Calculated properties

PBEsol on HSE06 geometries gives the (V_{Ge} + In_{Ge}) complex in Ge (at the measured lattice, charge -2, spin 1/2, about C2h symmetry, nucleus: Ge with 4 Ge at 2.44 to 2.45 Å, 4.13 Å from the atom with the most spin, mean of 4 alike, the higher in isotropic coupling's size of 2 such) (remark: probably depends on the cell's size; sensitive to the k-mesh; the isotropic part lacks core polarization) an a_iso(⁷³Ge) of -2.68 MHz and a b(⁷³Ge) (hyperfine tensor with A∥ = a + 2b) of -0.85 MHz.
PBEsol on HSE06 geometries predicts that As on Ge's site next to Si on Ge's site in rutile GeO2 (P42/mnm) (charge 0, spin 1/2, about C2v symmetry, nucleus: Ge with 6 O at 1.87 to 1.92 Å, 2.93 Å from the atom with the most spin) (remark: this charge is never the stable one; the isotropic part lacks core polarization) has an a_iso(⁷³Ge) of -33.6 MHz and a b(⁷³Ge) (hyperfine tensor with A∥ = a + 2b) of 0.06 MHz.
HSE06 gives Sn on Ge's site next to a vacancy of Si in zinc-blende SiGe (F-43m) (an ordered alloy, charge -1, spin 1/2, about Cs symmetry, nucleus: Ge with 3 Si at 2.39 to 2.45 Å and 1 Sn at 3.02 Å, with the most spin, mean of 2 alike) (remark: sensitive to the k-mesh; the isotropic part lacks core polarization) an a_iso(⁷³Ge) of -90.3 MHz and a b(⁷³Ge) (hyperfine tensor with A∥ = a + 2b) of -9.73 MHz.
r2SCAN on HSE06 geometries gives the (Ge_{Y} + Ge_{Y}) complex in cubic Y₂O₃ (charge +1, spin 1/2, on the Y site with 6 O at a mean 2.28 Å and the Y site with 6 O at a mean 2.28 Å, about C1 symmetry, nucleus: Ge with 4 O at 1.77 to 1.81 Å, part of the defect, 3.89 Å from the atom with the most spin) (remark: this charge is never the stable one; the isotropic part lacks core polarization) an a_iso(⁷³Ge) of -1.13 MHz and a b(⁷³Ge) (hyperfine tensor with A∥ = a + 2b) of -0.08 MHz.